First-principles data

With HSE06, we obtain for an yttrium substitutional on zirconium adjacent to a missing oxygen atom in ordered Hf₀.₅Zr₀.₅O₂ [Pc] (on the O site with 1 Hf + 2 Zr neighbours at a mean 2.11 Å, net spin 0 μB at charge +1 and 1 μB at charge 0) (remark: such values missed their lab check) a relaxation energy in charge state +1, from the equilibrium geometry of charge state 0 of 1.16 eV, a mean number of phonons emitted (Huang–Rhys factor) on relaxing in charge state +1 from the charge 0 geometry of 35, an effective phonon energy at charge +1, +1/0 configuration coordinate of 28 meV, a relaxation energy in charge state 0, from the equilibrium geometry of charge state +1 of 1.18 eV, a mean number of phonons emitted (Huang–Rhys factor) on relaxing in charge state 0 from the charge +1 geometry of 34 and an effective phonon energy at charge 0, +1/0 configuration coordinate of 29 meV.
With HISS, we obtain for a vanadium substitutional on magnesium in magnesium monoxide (MgO) (net spin 2 μB at charge +1 and 3 μB at charge 0) (remark: such values missed their lab check) a relaxation energy in charge state +1, from the equilibrium geometry of charge state 0 of 1.36 eV, a mean number of phonons emitted (Huang–Rhys factor) on relaxing in charge state +1 from the charge 0 geometry of 16, an effective phonon energy at charge +1, +1/0 configuration coordinate of 81 meV, a relaxation energy in charge state 0, from the equilibrium geometry of charge state +1 of 1.38 eV, a mean number of phonons emitted (Huang–Rhys factor) on relaxing in charge state 0 from the charge +1 geometry of 17 and an effective phonon energy at charge 0, +1/0 configuration coordinate of 80 meV.
Calculations on a carbon substitutional on silicon adjacent to a fluorine substitutional on oxygen in low quartz (silicon(IV) oxide) (net spin 1 μB at charge 0 and 0 μB at charge -1, in a metastable form at charge -1) with HISS (remark: it has rearranged away from the named sites; such values missed their lab check) yield a relaxation energy in charge state 0, from the equilibrium geometry of charge state -1 of 2.05 eV, a mean number of phonons emitted (Huang–Rhys factor) on relaxing in charge state 0 from the charge -1 geometry of 39, an effective phonon energy at charge 0, 0/-1 configuration coordinate of 47 meV, a relaxation energy in charge state -1, from the equilibrium geometry of charge state 0 of 2.01 eV, a mean number of phonons emitted (Huang–Rhys factor) on relaxing in charge state -1 from the charge 0 geometry of 34 and an effective phonon energy at charge -1, 0/-1 configuration coordinate of 53 meV.
With r2SCAN, we obtain for a germanium vacancy adjacent to a lithium interstitial in germanium (Ge) (net spin 1 μB at charge -2 and 0 μB at charge -3) (remark: less sure for a partly filled level; depends on the cell's size; such values missed their lab check) a relaxation energy in charge state -2, from the equilibrium geometry of charge state -3 of 0.03 eV, a mean number of phonons emitted (Huang–Rhys factor) on relaxing in charge state -2 from the charge -3 geometry of 1.9, an effective phonon energy at charge -2, -2/-3 configuration coordinate of 14 meV, a relaxation energy in charge state -3, from the equilibrium geometry of charge state -2 of 0.04 eV, a mean number of phonons emitted (Huang–Rhys factor) on relaxing in charge state -3 from the charge -2 geometry of 2.5 and an effective phonon energy at charge -3, -2/-3 configuration coordinate of 17 meV.
Calculations on a copper substitutional on titanium in tetragonal strontium titanium trioxide (net spin 1 μB at charge +2 and 0 μB at charge +1) with DD-r²SCAN (remark: a lower electronic state was found; depends on the cell's size; may include a distortion of the host itself; from an extrapolated curve; such values missed their lab check) yield a relaxation energy in charge state +2, from the equilibrium geometry of charge state +1 of 1.10 eV and a mean number of phonons emitted (Huang–Rhys factor) on relaxing in charge state +2 from the charge +1 geometry of 30.
Calculations on a bismuth substitutional on aluminum in α-aluminum(III) oxide (net spin 1 μB at charge +1 and 0 μB at charge 0) with DD-r²SCAN (remark: such values missed their lab check) yield a relaxation energy in charge state +1, from the equilibrium geometry of charge state 0 of 1.23 eV, a mean number of phonons emitted (Huang–Rhys factor) on relaxing in charge state +1 from the charge 0 geometry of 25, an effective phonon energy at charge +1, +1/0 configuration coordinate of 39 meV, a relaxation energy in charge state 0, from the equilibrium geometry of charge state +1 of 1.34 eV, a mean number of phonons emitted (Huang–Rhys factor) on relaxing in charge state 0 from the charge +1 geometry of 27 and an effective phonon energy at charge 0, +1/0 configuration coordinate of 40 meV.
With HISS, we obtain for a chromium substitutional on tin in rutile tin(IV) oxide (net spin 2 μB at charge 0 and 3 μB at charge -1) (remark: such values missed their lab check) a relaxation energy in charge state 0, from the equilibrium geometry of charge state -1 of 0.94 eV, a mean number of phonons emitted (Huang–Rhys factor) on relaxing in charge state 0 from the charge -1 geometry of 13, an effective phonon energy at charge 0, 0/-1 configuration coordinate of 67 meV, a relaxation energy in charge state -1, from the equilibrium geometry of charge state 0 of 0.97 eV, a mean number of phonons emitted (Huang–Rhys factor) on relaxing in charge state -1 from the charge 0 geometry of 14 and an effective phonon energy at charge -1, 0/-1 configuration coordinate of 66 meV.
Calculations on a nitrogen substitutional on oxygen adjacent to a hydrogen interstitial in beta-gallium sesquioxide [C2/m] (on the O site with 3 Ga neighbours at a mean 1.91 Å, net spin 1 μB at charge +3 and 0 μB at charge +2, in a metastable form at charge +2) with HSE06 (remark: the pair isn't bound at some charges; such values missed their lab check) yield a relaxation energy in charge state +3, from the equilibrium geometry of charge state +2 of 1.83 eV, a mean number of phonons emitted (Huang–Rhys factor) on relaxing in charge state +3 from the charge +2 geometry of 56, an effective phonon energy at charge +3, +3/+2 configuration coordinate of 29 meV, a relaxation energy in charge state +2, from the equilibrium geometry of charge state +3 of 1.51 eV, a mean number of phonons emitted (Huang–Rhys factor) on relaxing in charge state +2 from the charge +3 geometry of 50 and an effective phonon energy at charge +2, +3/+2 configuration coordinate of 26 meV.